CsSbBr4 [P21/c] by r²SCAN+rVV10 => mean energy of the filled bromine 4p states measured from the valence band edge -1.97 eV
LiCe₂Ag₃S₆ (lithium cerium silver sulfide) [C2/m] by r²SCAN => mean energy of the filled sulfur 3p states measured from the valence band edge -2.60 eV
CaPu2Te4 [I-42d] by r²SCAN+rVV10 => mean energy of the filled tellurium 5p states measured from the valence band edge -2.37 eV
GaSeI [Pca2₁] by r²SCAN+rVV10 => mean energy of the filled iodine 5p states measured from the valence band edge -1.36 eV
K₃BiBr₆ (potassium bismuth bromide) [P2₁/c] by r²SCAN+rVV10 => mean energy of the filled bromine 4p states measured from the valence band edge -1.10 eV
KCuPuS3 [Cmcm] by r²SCAN => mean energy of the filled plutonium 5f states measured from the valence band edge -1.45 eV, occupation n_3p per S atom 4.7, mean energy of the filled sulfur 3p states measured from the valence band edge -2.81 eV
KLiPaS₃ (potassium lithium protactinium sulfide) [Cmcm] by r²SCAN => mean energy of the filled sulfur 3p states measured from the valence band edge -3.41 eV
BiCuSCl₂ [Cmcm] by r²SCAN => mean energy of the filled sulfur 3p states measured from the valence band edge -4.01 eV, occupation n_3p per Cl atom 5.5, mean energy of the filled chlorine 3p states measured from the valence band edge -4.09 eV